{"compound": "H adatom on Rh(111) precovered with 4.0 I atoms per nm²", "system": "1.01 nm² cell", "method": "rev-vdW-DF2", "net atoms-in-molecules (AIM) charge of the adsorbate [e]": -0.13, "ΔΦ_ads [eV]": 0.01, "maximum harmonic vibrational wavenumber of the adsorbate [cm⁻¹]": 1157}
{"compound": "XeF2 adsorbed on α-cristobalite SiO2(101) with 2.4 –OSi(CH3)3 and 2.4 –OH per nm²", "system": "coverage 0.61 per nm², intact", "method": "r²SCAN+rVV10", "remark": "distant slab atoms move, so it may depend on the cell's size; one of several forms of this termination; at best metastable, as a reacted form is lower in r2SCAN+rVV10", "net QTAIM charge of the adsorbate [e]": -0.01, "adsorption-induced vacuum level shift [eV]": -0.08}
{"compound": "Hf(NMe2)4 adsorbed on TiN(111), with a full layer of O in the places of the next N, and H on one O in three", "system": "coverage 0.62 per nm², intact", "method": "r²SCAN+rVV10", "remark": "an idealized termination; at best metastable, as a reacted form is lower in r2SCAN+rVV10", "net QTAIM charge of the adsorbate [e]": 0.02, "change in work function on adsorption (ΔΦ) [eV]": 0.14}
{"compound": "PF3 adsorbed on O-precovered Ru(0001) with 7.5 O atoms per nm²", "system": "1.59 nm² cell", "method": "rev-vdW-DF2", "net atoms-in-molecules (AIM) charge of the adsorbate [e]": 0.07, "ΔΦ_ads [eV]": -0.02, "maximum harmonic vibrational wavenumber of the adsorbate [cm⁻¹]": 847}
{"compound": "CH2CH(CH2)O adsorbed on Ir(211)", "method": "rev-vdW-DF2", "net atoms-in-molecules (AIM) charge of the adsorbate [e]": -0.56, "ΔΦ (after minus before adsorption) at one adsorbate per 1.09 nm² [eV]": -0.29, "maximum harmonic vibrational wavenumber of the adsorbate [cm⁻¹]": 3000}
{"compound": "B2 adsorbed on Al-terminated Al3Ti(110)", "method": "rev-vdW-DF2", "net atoms-in-molecules (AIM) charge of the adsorbate [e]": -3.37, "ΔΦ (after minus before adsorption) at one adsorbate per 1.4 nm² [eV]": 0.03, "maximum harmonic vibrational wavenumber of the adsorbate [cm⁻¹]": 847}
{"compound": "CHF3 adsorbed on hydroxylated monoclinic HfO2(-111), with 2.3 terminal OH and 2.3 bridging OH per nm²", "system": "coverage 0.76 per nm², intact", "method": "r²SCAN+rVV10", "net QTAIM charge of the adsorbate [e]": -0.02, "adsorption-induced vacuum level shift [eV]": 0.05}
{"compound": "SiCl2OC(CH3)(CHC(CH3)(O)) on the Si-terminated NiSi2(111) surface", "method": "rev-vdW-DF2", "net atoms-in-molecules (AIM) charge of the adsorbate [e]": -1.46, "ΔΦ (after minus before adsorption) at one adsorbate per 1.54 nm² [eV]": 0.02, "maximum harmonic vibrational wavenumber of the adsorbate [cm⁻¹]": 3087}